Formula & Symmetry & Method & Magnetic moment per atom [μB/atom] \\
\hline
KCu(CO$_3$)F & Pmc2$_1$ & r2SCAN & 0.00 \\
Ca$_4$Mn$_3$PtO$_{12}$ & P2$_1$/c & r2SCAN+U & 0.15 \\
SrCa$_2$MgSn$_2$ & I-42d & r2SCAN & 0.00 \\
Mg$_2$NiMn$_3$O$_8$ & Cm & r2SCAN & 0.00 \\
B2 SrS & - & r2SCAN & 0.00 \\
CaSc2O4 & Cmcm & PBE & 0.00 \\
Tl$_2$HfO$_3$ & Pnma & r2SCAN & 0.00 \\
FeGeP$_2$ & Pna2$_1$ & r2SCAN & 0.00 \\